DFT results

Al(acac)(CH3)2 adsorbed on Al-terminated θ-CuAl2(001), acac: acetylacetonate by RPBE//rev-vdW-DF2 (remark: the same calculation in rev-vdW-DF2 missed its lab check) → chemisorption or physisorption energy (negative if bound) -0.24 eV, ΔE_form (ref. Al(s), CH4(g), H2O(g), H2(g)) 5.55 eV